Computed values

According to OFR2, ReMo3S6Te2 in P1 has a DOS near E_F (about ±0.4 eV) of 0.251 states/eV per atom. At the SCAN level, the Y-Ir-Ni-Al compound Y3IrNi2Al3 in P-62m shows a DOS near E_F (about ±0.4 eV) of 0.751 states/eV per atom. At the AM05 level, a Hf-on-Y substitution (HfY) (14-fold site) in Y3CTe in Cmcm (substitution level 1/18) shows a DOS near E_F (about ±0.4 eV) of 0.738 states/eV per atom. According to GGA-PBEsol, ordered LaP0.25Sb0.5As0.25 in Cmmm has a DOS near E_F (about ±0.4 eV) of 0.198 states/eV per atom and a mixing energy relative to La4PAs3 and La4PSb3 in the Cmmm structure of 44.82 meV/atom. According to AM05, an Ag-on-Zn substitution (AgZn) in Mg-Zn-Al compound MgZn2Al2 in I4/mmm (substitution level 1/10) has a DOS near E_F (about ±0.4 eV) of 0.333 states/eV per atom. At the optB86b-vdW level, the molybdenum rhodium germanide MoRh6Ge in P4/mmm shows a DOS near E_F (about ±0.4 eV) of 0.720 states/eV per atom. At the DFT-LDA level, a neutral Ca antisite on the Cu site (CaCu) in Ca-Ir-Cu compound Ca4IrCu in C2/c (supercell size: 24 atoms) shows a DOS near E_F (about ±0.4 eV) of 0.646 states/eV per atom. According to OFR2, the strontium lanthanum silicide SrLaSi3 in Cmcm has a DOS near E_F (about ±0.4 eV) of 0.544 states/eV per atom. According to r2SCAN+SOC, Hg substituting for In in V4InC2Sb in P-6m2 (1 in 4) has a DOS near E_F (about ±0.4 eV) of 0.744 states/eV per atom. According to r2SCAN+SOC, the strontium magnesium iridium germanide SrMgIrGe2 in I-4m2 has a DOS near E_F (about ±0.4 eV) of 0.515 states/eV per atom. At the r²SCAN level, a Mn-on-Ir substitution (MnIr) (site 2 of 2) in Ru-Ir compound Ru3Ir2 in P-6m2 (dopant: Mn, 8.33%) shows a DOS near E_F (about ±0.4 eV) of 0.862 states/eV per atom. At the r2SCAN+D3(BJ) level, a neutral Pt monovacancy (VPt) in PtSnSSe3 in P3m1 (supercell size: 24 atoms) shows a DOS near E_F (about ±0.4 eV) of 0.163 states/eV per atom. According to vdW-DF3-opt1, a Ca-on-Cu substitution (CaCu) in L10 CuAu in P4/mmm (substitution level 1/16) has a DOS near E_F (about ±0.4 eV) of 0.314 states/eV per atom. At the DFT-LDA level, a neutral C monovacancy (VC) (next to 5 Nb and 1 Ti) in titanium niobium tantalum carbide TiNb4TaC6 in P1 (supercell size: 36 atoms) shows a DOS near E_F (about ±0.4 eV) of 0.340 states/eV per atom. According to r²SCAN, the V-Cr-Fe compound VCr3Fe5 in Imm2 (remark: doubtful) has a DOS near E_F (about ±0.4 eV) of 0.793 states/eV per atom, a spin polarisation in the vicinity of the Fermi level of 15.31 %, a maximum atom-resolved spin moment of 2.726 μ_B and a mixing energy relative to VCr8 and VFe8 in the I4/mmm structure of 140.4 meV/atom. At the r²SCAN level, a Ta-on-Ti substitution (TaTi) in Ti-Nb-Co-Al compound TiNbCo4Al2 in P-4m2 (substitution level 1/4) shows a DOS near E_F (about ±0.4 eV) of 0.785 states/eV per atom. At the HSE12s level, MgAg8Sn2 in C2/m shows a DOS near E_F (about ±0.4 eV) of 0.233 states/eV per atom. According to r2SCAN+D3(BJ), a neutral O vacancy (5-fold site) in SrTcO3 in Imma (30-atom cell) has a DOS near E_F (about ±0.4 eV) of 0.478 states/eV per atom. According to r2SCAN+SOC, a neutral Sn monovacancy (VSn) (site 2 of 3) in barium gold tin arsenide Ba2Au3Sn4As in P-4m2 (supercell size: 30 atoms) has a DOS near E_F (about ±0.4 eV) of 0.395 states/eV per atom. At the HSE level, a Mn-on-Mg substitution (MnMg) in Mg-Cu-Zn compound MgCu2Zn4 in I4/mmm (substitution level 1/4) shows a DOS near E_F (about ±0.4 eV) of 0.243 states/eV per atom, a spin polarisation in the vicinity of the Fermi level of -2.52 %, a cell spin magnetic moment of 3.768 μ_B and a maximum atom-resolved spin moment of 4.298 μ_B. According to r²SCAN, a neutral Ge antisite on the Sn site (GeSn) in barium tin germanide BaSn2Ge2 in I4/mmm (supercell size: 25 atoms) has a DOS near E_F (about ±0.4 eV) of 0.365 states/eV per atom. At the SG4 level, a Bi-on-Zr substitution (BiZr) (site 2 of 4) in zirconium telluride Zr5Te6 in P-3m1 (substitution level 1/15) shows a DOS near E_F (about ±0.4 eV) of 0.583 states/eV per atom. According to r2SCAN+SOC, a Na-on-Sr substitution (NaSr) (next to 6 Au and 12 Pd) in Sr-Pd-Au compound Sr2Pd5Au5 in Pmmm (substitution level 1/4) has a DOS near E_F (about ±0.4 eV) of 0.486 states/eV per atom. According to DFT-LDA, an As-on-Sn substitution (AsSn) (site 4 of 6) in Au-Cu-In-Sn compound AuCuInSn3 in P3m1 (substitution level 1/18) has a DOS near E_F (about ±0.4 eV) of 0.400 states/eV per atom. At the HSE level, a neutral Zr monovacancy (VZr) in zirconium aluminum nitride Zr2AlN in R-3m (supercell size: 52 atoms) shows a DOS near E_F (about ±0.4 eV) of 0.303 states/eV per atom. At the GGA-PBEsol level, a Cl-on-S substitution (ClS) in Sn3TiS4Te4 in C2/m (substitution level 1/12) shows a DOS near E_F (about ±0.4 eV) of 0.384 states/eV per atom. According to r2SCAN+rVV10, Mn6Al19Ga in Cm has a DOS near E_F (about ±0.4 eV) of 0.390 states/eV per atom, a spin polarisation in the vicinity of the Fermi level of -14.45 % and a maximum atom-resolved spin moment of 2.145 μ_B. At the rev-vdW-DF2 level, a neutral Ge antisite on the Se site (GeSe) (site 1 of 7) in ordered Sn0.5Ge0.5S0.25Se1.75 in P3m1 (supercell size: 36 atoms) (remark: doubtful: a label or description may not fit the structure that was computed) shows a DOS near E_F (about ±0.4 eV) of 0.285 states/eV per atom. According to HSE, the Ti-Nb-Ni-Ag compound Ti5NbNi6Ag3 in Cm (distant dopant pair) has a DOS near E_F (about ±0.4 eV) of 0.565 states/eV per atom. At the OFR2 level, a neutral Ni monovacancy (VNi) in Fe-Ni compound Fe7Ni in I4/mmm (supercell size: 32 atoms) shows a DOS near E_F (about ±0.4 eV) of 0.830 states/eV per atom, a spin polarisation in the vicinity of the Fermi level of -29.52 %, a cell spin magnetic moment of 74.95 μ_B and a maximum atom-resolved spin moment of 2.712 μ_B. According to DFT-LDA, a Pd-on-Al substitution (PdAl) in beta1-AlCu3 in Fm-3m (dopant: Pd, 25%) has a DOS near E_F (about ±0.4 eV) of 0.314 states/eV per atom. According to r²SCAN, a P-on-C substitution (PC) in titanium carbide Ti2C in R-3m (substitution level 1/12) has a DOS near E_F (about ±0.4 eV) of 0.647 states/eV per atom.